Calculated properties

[PBEsol] ordered In0.5Ga0.5Te (I4/mcm), +2.4% equibiaxial strain in (001) (remark: without LO-TO splitting): highest optical phonon frequency at Γ = 219 cm-1
[PBEsol] Co3NiV8 (Pm-3m): E_f = 0.40 eV/atom
[PBEsol] ordered Ta0.5Nb0.5N (P-6m2): lattice parameter a = 2.951 Å, lattice parameter c = 5.534 Å, density ρ = 12.01 g cm⁻³, mean nearest-neighbor separation = 2.192 Å
[PW91] cobalt disilicide (Cmce): DOS within ~0.4 eV of EF = 0.295 states/eV per atom
[PBEsol] Ti3VC2N2 (Cm), -1.2% biaxial strain in the (001) plane: longest V bond length in the first coordination shell = 2.145 Å, ε⊥ (normal to the (001) plane) = 0.661 %
[LAK] Hf2Al3C4 (P63/mmc): computed band gap Eg = 0.00 eV
[PBE0@PBE] Na2TaNbO6 (P4/mmm), -3% equibiaxial strain in (001): computed minimum direct energy gap = 4.728 eV
[PBEsol] Ba3FeN3 (P63/m): average volume per atom = 21.9 A^3/atom